Mo(CO)6 on hydroxylated anatase TiO2(001) with 4.7 terminal OH per nm², molecular adsorbate, areal density 0.78 nm⁻² by HSE06-D3//r2SCAN+rVV10 (remark: not checked against measurements; the real surface's reconstruction is left out) -> adsorbate binding energy Eb (more negative = stronger binding) -0.74 eV
near-interface oxygen vacancy in a-SiO2/a-InGaZnO4, interface 2, depth 4.3 Å into a-SiO2, 2 silicon neighbors by TASK (remark: one site in one model; shallow levels aren't counted; includes a wider rearrangement of the stack) -> q(EF = E_VBM), a-InGaZnO4 2 e, stable charge state with the Fermi level at the conduction band minimum of a-InGaZnO4 0.00 e
aqueous Si-Br scission on post-halogen-etch Si (SiH2(SiH3)-Br cluster) with F⁻ as the attacking species, 3 extra explicit H2O, [etchant] = 1 M, associative pathway by DLPNO-CCSD(T)/CBS//B3LYP-D4 plus ωB97M-V/SMD solvation (remark: this method missed its lab check; rough, as its top isn't a saddle) -> overall free-energy barrier ΔG‡ (25 °C, largest climb from the reactants or any earlier minimum) 34.4 kJ/mol, log10 of the per-bond transition state theory rate in s⁻¹ at 25 °C in 1 M etchant 6.8
gas-phase decomposition of the SiF3(OH)⁻ anion to OH⁻ and neutral SiF3 by ωB97M-V//ωB97X-D3(BJ) (remark: not checked against measurements; the ion is at best metastable) -> reaction energy for dissociation at 0 K 3.60 eV
P21/c monoclinic phase of Hf0.5Zr0.5O2 with Ge dopants occupying 6.25% of cation sites, +3% biaxial strain relative to the polar phase's (111) plane, lowest-energy orientation for this phase, one Hf15Zr15Ge2O64 SQS cell by r2SCAN+rVV10 -> effective number of nearest neighbors of O 3.3, mean bond length of oxygen atoms 2.115 Å
amorphous SiO2 surface with an OH density of 4.1 nm⁻², reaction O-H* + MoO2Cl2 → O-MoO2Cl* + HCl at a full inhibitor layer of (3-aminopropyl)triethoxysilane (bound by APTES + H* → SiC7H18NO2* + C2H6O; 1.4 per nm²), A = 1.45 nm² per cell by r2SCAN+rVV10 (remark: not checked against measurements; one patch of a glass that a learned potential made; the separated products may be too high; the slab has a lower form) -> reaction energy from the separated reactants to the separated products -0.09 eV
wurtzite Zn0.67Mg0.33O with Sn on 2.08% of the cation sites and compensating vacancies on 2.08% of the cation sites, stress-free, one quasi-random Zn30Mg16SnO48 cell, single domain by PBEsol (remark: not checked against measurements; linear only in small strains) -> C11 187 GPa, C12 111 GPa, C13 95 GPa, C33 129 GPa, C44 40 GPa
gas-phase reaction AlF2I → AlF2 + I by a collision-limit estimate on ωB97M-V//PBE0-D3(BJ) with Lindemann falloff (remark: not checked against measurements) -> log10 of the upper-bound first-order rate constant (s⁻¹) at 300 °C under 100 Pa of N2 -17.2
4-layer stack of BN in Ab Bc Ca Ac stacking, atomic planes listed from the bottom, A/B/C for anions and a/b/c for cations by r2SCAN+rVV10 (remark: not checked against measurements) -> site-averaged electrostatic potential difference φ_2 − φ_1 (layers indexed bottom to top) 142.7 mV, 2D electron density gained by layer 2 from layer 1 beneath it -3.26 ×10¹² cm⁻², site-averaged electrostatic potential difference φ_3 − φ_2 (layers indexed bottom to top) 122.6 mV, 2D electron density gained by layer 3 from layer 2 beneath it -3.20 ×10¹² cm⁻², site-averaged electrostatic potential difference φ_4 − φ_3 (layers indexed bottom to top) -22.1 mV, 2D electron density gained by layer 4 from layer 3 beneath it 0.17 ×10¹² cm⁻²
a-InGaZnO (In:Ga:Zn = 2:1:3), O atom (bonded to 1 In and 2 Zn; 2.77 Å from the defect) at interstitial H (charge -1; as H on metal; nearest metals Zn at 1.7 Å, In at 2.0 Å, Zn at 3.0 Å, In at 3.0 Å and Zn at 3.5 Å) by LAK on r2SCAN geometries (remark: such values missed their lab check; a learned potential made the glass; usually not the lowest form at this charge) -> oxygen-17 quadrupolar coupling C_Q 5.04 MHz
a-InGaZnO (In:Ga:Zn = 5:1:6), Zn atom (bonded to 4 O at 1.92 to 2.01 Å), defect-free, melt-quenched sample 3 by r2SCAN (remark: such values missed their lab check; a learned potential made the glass) -> ⁶⁷Zn quadrupole coupling C_Q (eQV_zz/h) 16.6 MHz, quadrupole asymmetry parameter η 0.86
V_O in an m-HfO2(010) stack with W(110) electrodes on both sides and 5.6 excess O/nm², interface 2, m-HfO2 side, 4.6 Å from the electrode's surface plane, site bonded to 3 Hf, 9.4×10¹³ /cm² by r2SCAN (remark: one site in one model) -> charge state of the defect when the electrode sets the Fermi level 1 e, defect-to-electrode electron transfer (Bader charge analysis) 0.41, shortest distance across the vacancy, Hf-Hf 3.46 Å
slab model of the tetragonal ZrO2 (101) surface (P42/nmc, free-standing, 6 cation layers), indices referred to a 3.6 × 3.6 × 5.2 Å cell, clean surfaces, 2 Al substituting for Zr and 1 O vacancy per 45 Å² surface cell, dopants in the top cation layer by one-shot HSE06 on r2SCAN+rVV10 orbitals and geometries (remark: the same calculation in r2SCAN+rVV10 missed its lab check; the doped film is only metastable with the dopants in the middle) -> segregation energy relative to the film center (negative = favorable) -0.677 eV per Al
amorphous InGaZnO4 cooled from the melt at 270 K/ps, O atom (bonded to 2 In, 1 Ga and 1 Zn at 1.83 to 2.23 Å), defect-free, melt-quenched sample 6 by r2SCAN (remark: such values missed their lab check; a learned potential made the glass; the sign means little, as η is near 1) -> oxygen-17 quadrupolar coupling C_Q 2.99 MHz, quadrupole asymmetry parameter η 0.92
L10 PdZn by RPBE (remark: not checked against measurements) -> ballistic conductance per unit area across the (001) plane 0.881 ×10¹⁵ S/m², ballistic conductance per unit area across the (100) plane 0.600 ×10¹⁵ S/m², ballistic conductance per unit area across the (110) plane 0.510 ×10¹⁵ S/m², ballistic conductance per unit area across the (101) plane 0.664 ×10¹⁵ S/m², ballistic conductance per unit area across the (111) plane 0.630 ×10¹⁵ S/m², ballistic conductance per area, mean over all planes 0.654 ×10¹⁵ S/m²
a-InGaZnO (In:Ga:Zn = 1:4:1), Ga atom (bonded to 4 O; 3.23 Å from the defect) at interstitial H (charge -1; as H on metal; nearest metals Ga at 1.6 Å, Ga at 2.2 Å, Ga at 3.2 Å, Ga at 3.3 Å and In at 3.4 Å) by LAK on r2SCAN geometries (remark: such values missed their lab check; a learned potential made the glass; usually not the lowest form at this charge; includes a lasting rearrangement of the glass) -> gallium-71 quadrupolar coupling C_Q 19.2 MHz
gas-phase reaction CH3CH(CH3)CH2CH(CH3)CH3 → CH3CH(CH3)CH2CHCH3 + CH3 by CCSD(T)//PBE0-D3(BJ) (remark: not checked against measurements) -> ΔrH(298 K) 364.5 kJ/mol
W at the Ru(0001)/Si-terminated 3C-SiC(111) coincidence interface, one solute atom per 0.76 nm², with SiC strained 1.4% and 1.4% to fit a 4:3 surface-cell match at 30° rotation by RPBE (remark: not checked against measurements; an idealized interface, with no sites tried inside the SiC) -> solute binding energy at the most stable site relative to a substitutional site in bulk Ru, negative if bound -0.28 eV
Ga dangling bond back-bonded to three N atoms near the Si3N4/GaN(1-100) interface, 0.7 Å into the GaN from interface 1, total charge 0, reaction: Ga• + H2 → Ga-H + H by RPBE (remark: one path at one site in one model; the end was held apart, and is no minimum; a doubtful saddle; no saddle lies above both ends; not checked against measurements) -> backward barrier 0.00 eV
otherwise clean Si(001)-2×1 under +3.0% in-plane strain, reaction SiH2* → SiH* + H* (decomposition of an adsorbed fragment; the group's H moves to a surface Si atom that is two bonds from its site) bridging the two atoms of one dimer (Si and Si), A = 2.51 nm² per surface cell by transition-state theory on RPBE//r2SCAN+rVV10 (remark: r2SCAN+rVV10 missed its lab check on barriers; a bare dimer is flat rather than buckled in some state; on this stretched face a flat dimer may be lower; the path was followed in a higher electronic state) -> log10 of the rate constant in s⁻¹ at 400 °C 4.8, log10 of the rate constant in s⁻¹ at 600 °C 6.7, log10 of the rate constant in s⁻¹ at 800 °C 7.9, log10 of the rate constant in s⁻¹ at 1000 °C 8.7
hydroxylated m-ZrO2(-111) with 4.5 × 10¹⁴ bridging OH/cm², reaction [C2H5O]* + Hf(NMe2)4 → NMe2* + [C2H5O]Hf(NMe2)3 (Hf(NMe2)4 = tetrakis(dimethylamido)hafnium) at a full inhibitor layer of ethanol (bound by EtOH + OH* → C2H5O* + H2O; 4.5 per nm²), 1.33 nm² periodic slab, gas held at 10 Pa by transition-state theory on rev-vdW-DF2//r2SCAN+rVV10 (remark: not checked against measurements; from a constrained structure, not a true saddle; other bonds change too; with estimated vibrations) -> log10 of the net rate per site in s⁻¹ at 150 °C, for this reaction in the absence of competing ones -22.9, log10 of the net rate per site in s⁻¹ at 250 °C, for this reaction in the absence of competing ones -20.1, log10 of the net rate per site in s⁻¹ at 350 °C, for this reaction in the absence of competing ones -18.2
N_O in amorphous In-Ga-Zn-O (In:Ga:Zn = 5:1:3), oxygen position formerly bound to gallium (1.85 Å) and zinc (1.94, 1.95 Å), electron chemical potential at the CBM, atomic references ½N2 and ½O2 by HISS (remark: a learned potential made the glass; not checked against measurements, and a related check on crystals missed; one site in one model) -> E^f (q = +1) 5.89 eV, E^f (q = -1) 3.45 eV
clean Ru(0001) surface, reaction [C2F3O2]* + Hf(NMe2)4 → NMe2* + [C2F3O2]Hf(NMe2)3* (Hf(NMe2)4 = tetrakis(dimethylamido)hafnium) at a full inhibitor layer of CF3COOH (bound by CF3COOH → C2O2F3* + ½ H2; 6.3 per nm²), less one molecule per cell,, A = 1.57 nm² per cell by optB88-vdW//r2SCAN+rVV10 (remark: not checked against measurements; from a constrained structure, not a true saddle) -> TS energy relative to separated reactants 0.76 eV
methanol/Pt(111) adsorption system with a clean substrate surface, molecular adsorbate, areal density 0.94 nm⁻² by r2SCAN+rVV10 -> distortion energy of the surface on adsorption 0.02 eV, E(adsorbate in adsorbed geometry) − E(relaxed free adsorbate) 0.02 eV, interaction energy of the deformed adsorbate and surface -0.75 eV, change in nonlocal dispersion energy on adsorption -0.25 eV, ΔZPE_ads 0.05 eV, highest adsorbate harmonic frequency 3690 cm⁻¹